Simulation summary

We ran LDA on monoclinic Zr5CaN6 in C2/m, no. 12 (remark: doubtful: it includes the strain energy of another functional's geometry) and found that its formation energy is -2.34 eV/atom. We ran B3LYP on monoclinic CaOF in C2/m, no. 12 and found that its computed widest gap near the Fermi level is 6.105 eV and its computed gap between filled and empty levels is 6.105 eV. We ran PBEsol on Bi substituting for S (next to 1 Ge) in Sr2ZnGe2OS6 in P-421m (1 in 12) (remark: doubtful) and found that its net spin moment of the cell is 0.499 μB and its largest spin moment on one atom is 0.170 μB. We ran PET-OMat-S (machine-learned potential) on Ge substituting for In (site 1 of 4) in In4Ga3Sb7 in Cm (1 in 12) and found that its substitution energy is 0.63 eV.